Computed values

r2SCAN+rVV10 predicts that a surface Si atom (bonded to 3 Si, and to O of the adsorbate; 0.2 Å below the adsorbate-free surface's top heavy atom) beside reacted Si(OEt)4 (split into C6H15O3Si (on Si) and C2H5O (on Si)) on bare Si(100), with buckled dimers (p(2×2)) (coverage 0.85 per nm²) (remark: other products may be lower) has a shortest bond length Si-Si of 2.37 Å, a longest bond length Si-Si of 2.43 Å and a bond length Si-O (to the adsorbate) of 1.67 Å.
ωB97M-V/C-PCM//B3LYP-D4 predicts that the aqueous cleavage of the Si-N bond of Si(NHSiH3)2F-NHSiH3 (a cluster model of silicon nitride) by HF with H3PO4 (3 further explicit waters, etchant at 1 mol/L, its parts already together, associative path) (remark: this method missed its lab check) has a Gibbs energy of the third intermediate relative to the separated reactants (adduct, 25 °C) of -14.0 kJ/mol, a Gibbs energy of the fourth transition state relative to the separated reactants (2 H transfers, 25 °C) of 2.9 kJ/mol, a Gibbs energy of the fourth intermediate relative to the separated reactants (adduct, 25 °C) of -40.0 kJ/mol, a Gibbs energy of the fifth transition state relative to the separated reactants (Si-N breaks, 25 °C) of -3.8 kJ/mol and a Gibbs energy of the product complex relative to the separated reactants (25 °C) of -41.7 kJ/mol.
detailed balance with unit sticking on optB88-vdW//rev-vdW-DF2 gives I/TiSi(210) (adatom, Si-terminated surface, b < c < a) (remark: the same calculation in rev-vdW-DF2 missed its lab check on binding energies) a log10 of the desorption rate constant in s⁻¹ (200 °C) of -14.5, a log10 of the desorption rate constant in s⁻¹ (300 °C) of -9.6 and a log10 of the desorption rate constant in s⁻¹ (400 °C) of -6.1.
ωB97M-V//ωB97X-D3(BJ) gives the gas-phase reaction Si(CH3)2(N(CH3)2)2 + HOSiH2OSiH2OH → Si(CH3)2(N(CH3)2)(OSiH2OSiH2OH) + HN(CH3)2 (second reactant: a molecular model of a pair of neighbouring silanols; surface modeled: silica) (remark: not checked against measurements; a proton relay through the neighboring OH wasn't searched, and can be far lower; part of the path wasn't followed, so the barrier may be higher) an activation enthalpy at 298 K (from separated reactants, singlet path) of 19.5 kJ/mol.
ωB97M-V/C-PCM//B3LYP-D4 gives the aqueous cleavage of the Ge-O bond of Ge(OH)3-OGeH3 (a cluster model of GeO2) by F⁻ (3 further explicit waters, etchant at 1 mol/L, an alternative to the lowest path found, associative path) (remark: this method missed its lab check) a Gibbs energy barrier at 25 °C (largest rise from the reactants or any minimum reached first) of 71.5 kJ/mol.
PBEsol ΔSCF on r2SCAN+rVV10 geometries predicts that an N atom (in C8H25HfN4; bonded to H, 2 C and Hf) of reacted Hf(NMe2)4 (turned into C8H25HfN4 (with H from the slab, on O and Ti)) on hydroxylated anatase TiO2(001), with 4.7 terminal OH per nm² (coverage 0.78 per nm²) (remark: not checked against measurements; the real surface's full reconstruction is left out; other products may be lower) has a core-level N 1s binding-energy shift (relative to N bonded to 2 C and Hf in gaseous Hf(NMe2)4) of 2.02 eV.
r²SCAN predicts that an O atom (bonded to 1 In and 2 Zn; to 1 In, 2 Ga and 1 Zn without the defect; 2.81 Å from the defect) at an O vacancy (charge 0; the missing O was bonded to 2 In and 2 Zn; nearest metals In at 2.1 Å, In at 2.1 Å, Zn at 2.5 Å, Zn at 2.6 Å and Ga at 3.7 Å) in underdense amorphous InGaZnO₄ of density 5.24 g/cm³ (remark: not checked against measurements; a learned potential made the glass; includes a lasting rearrangement of the glass; with the core hole its sign may differ) has an initial-state O 1s binding-energy shift (relative to its element's mean in the defect-free film) of -0.27 eV and an initial-state O 1s binding-energy shift (relative to the same atom without the defect) of -0.24 eV.
ωB97X-D3(BJ) gives gaseous Ni(CO)2(NMe3) (name: dicarbonyl(trimethylamine)nickel) a Ni-C distance (center to ligand) of 1.767 Å, a Ni-N distance of 2.069 Å, a C-Ni-C angle of 121 degrees, a smallest C-Ni-N angle of 119 degrees and a largest C-Ni-N angle of 120 degrees.
r2SCAN with HSE06 band edges predicts that a N interstitial defect in WO₃ (space group P2₁/c, #14) (dopant-favourable growth limit, μ_N − μ_N(elemental) = -1.03 eV) (remark: a lower state may be missing; not checked against measurements) has a formation energy with Fermi level at valence band top (charge +3) of -2.12 eV, a formation energy with Fermi level at valence band top (charge +2) of 0.44 eV, a formation energy with Fermi level at valence band top (charge +1) of 2.11 eV, a formation energy with Fermi level at valence band top (charge 0) of 4.55 eV, a formation energy with Fermi level at valence band top (charge -1) of 7.73 eV and a formation energy with Fermi level in mid gap of 2.53 eV.
ωB97M-V/SMD//B3LYP-D4 gives the second transition state in the aqueous cleavage of the Si-O bond of Si(OH)-O at a bridgehead of the cage Si(OSiH2O)3SiH (a cluster model of SiO2) by HF (3 further explicit waters, etchant at 1 mol/L, associative path; at this point: Si-O breaks and H transfer) a Si-O Wiberg bond order (bond to the leaving group) of 0.40, an intrinsic atomic orbital charge on the central Si of 1.92 e and an intrinsic atomic orbital charge on the leaving O of -0.91 e.
ωB97M-V/SMD//B3LYP-D4 with 12 explicit outer waters predicts that the aqueous equilibrium [MoO2(H2PO4)(OH)(H2O)2] ⇌ [MoO2(HPO4)(OH)(H2O)2]⁻ + H⁺ (ligand, in any protonation state: phosphate) (remark: this method missed its lab check; the method's mean absolute error on like measurements is 1.6 log units) has a pKa at 25 °C of 0.5 and a standard Gibbs energy of reaction at 25 °C of 3.1 kJ/mol.
harmonic transition-state theory on optB88-vdW//rev-vdW-DF2 predicts that the elementary step SiFCH₃* → CH₃* + SiF* on Si-terminated IrSi(011) (b < a < c setting) (remark: the same calculation in rev-vdW-DF2 missed its lab check on barriers) has a log10 of the forward rate constant in s⁻¹ (200 °C) of 2.7, a log10 of the forward rate constant in s⁻¹ (300 °C) of 4.5, a log10 of the forward rate constant in s⁻¹ (400 °C) of 5.7 and a log10 of the backward rate constant in s⁻¹ (300 °C, per site at unit coverages) of 5.6.